Computed values

Task: estimate the optB88-vdW result for Hf3CoGe2 (100) (#62) (10.5 Å film).
Answer: work function 4.00 eV

Task: estimate the PBEsol+U result for Ti substituting for As in BaZrAs2O8 (P-3) (1 in 6).
Answer: net μ_spin per cell 1 μB and maximum site-projected spin moment 0.458 μB

Task: estimate the EV93 result for Cr4N (010) (#43) (9.2 Å film).
Answer: work function 3.25 eV

Task: estimate the DFT-PBEsol result for a neutral In monovacancy (V_In) in IrZnIn2 (#194) (32-atom cell, from the pure elements).
Answer: E_form -0.01 eV

Q: What does PBEsol+D3 give for a neutral H interstitial defect (H_i) in Ba4Bi2O (#11) (28-atom cell, from the pure elements) (remark: doubtful: it includes the strain energy of another functional's geometry)?
A: The E_form is 0.20 eV.

Task: estimate the DFT-PBEsol result for ε1-copper germanide (100) (4.2 Å film).
Answer: work function 4.80 eV
Measurements on Cu3Ge (Pmmn) find a work function of 4.47 eV (epitaxial film on sapphire, average value, Kelvin probe force microscopy).

Q: What does DFT-HSE06 give for the (001) surface of MgSnSi2O6 (C2/c) (5.1 Å film)?
A: The surface formation energy is 0.59 J m⁻².

Task: estimate the vdW-DF2 result for C14 Laves phase TiCr2 (remark: doubtful: it includes the strain energy of another functional's geometry).
Answer: formation energy -0.06 eV atom⁻¹

Q: What does DFT-PBEsol give for the (010) surface of Cu2SnS3 (Imm2) (5.7 Å film)?
A: The surface formation energy is 0.39 J m⁻².

Task: estimate the DFT-PBEsol result for CoRhCu2Al4 (#35).
Answer: V/N 12.7 Å³/atom

Task: estimate the SevenNet-0 (machine-learned potential) result for a neutral In monovacancy (V_In) (site 2 of 2) in Ti12PtIn3 (#123) (32-atom cell, from the pure elements).
Answer: E_form 2.63 eV

Q: What does DFT (LDA) give for a sheet of cadmium chloride (#166) (1 layer)?
A: The IP is 7.93 eV.

Q: What does DFT-PBEsol give for Co4Rh2Ni5 (P1)?
A: The ρ_calc is 9.990 g cm⁻³, the mean distance to the closest neighbouring atom is 2.451 Å, the a is 4.336 Å, the b-axis length is 5.594 Å, the c-axis lattice parameter is 5.611 Å and the average distance from Rh to its 12 nearest neighbors is 2.523 Å.

Q: What does DFT-PBEsol give for Nb4CrSi3 (101) (#140) (8.8 Å film)?
A: The mean distance to the closest neighbouring atom is 2.487 Å, the geometric slab thickness excluding atomic radii is 7.408 Å and the separation of the closest pair of atoms is 2.134 Å.

Task: estimate the PET-OMat-S (machine-learned potential) result for Si substituting for Se (Si_Se) in rock-salt tin selenide (#225) (1 in 16).
Answer: energy of substitution 2.00 eV

Q: What does DFT (LDA) give for ordered Rb0.5K0.5C (010) (#62) (5.7 Å film)?
A: The IP is 3.61 eV.

Q: What does r²SCAN+rVV10 give for ZrTi2V2N5 (110) (#139) (8.5 Å film)?
A: The work function is 2.83 eV.

Task: estimate the DFT-r2SCAN result for HfZrTi2O8 (#3).
Answer: formation energy -3.60 eV atom⁻¹

Task: estimate the PET-MAD-S 1.6+D3(BJ) (machine-learned potential) result for Sr2Cu2ZnO2Se2 (100) (#139) (8.1 Å film).
Answer: surface formation energy 1.10 J m⁻²

Q: What does DFT-r2SCAN give for CdZn2S3 (10-10) (#157) (5.8 Å film)?
A: The surface formation energy is 0.49 J m⁻².

Task: estimate the r²SCAN+rVV10 result for K8BC7 (#21) (close pair).
Answer: net μ_spin per cell 2 μB and maximum site-projected spin moment 0.297 μB

Q: What does PBEsol+DMFT give for Ir substituting for Co (Ir_Co) in CrCoPt2 (#123) (1 in 8)?
A: The largest local d moment surviving at long times in the paramagnet is 3.187 μB and the max. d-shell μ_inst is 3.534 μB.

Q: What does DFT-PBEsol give for ZrTa2Al4 (101) (#139) (4.2 Å film)?
A: The surface formation energy is 2.04 J m⁻².

Task: estimate the r²SCAN+rVV10 result for CsCuCdS2 (#67).
Answer: formation energy -0.93 eV atom⁻¹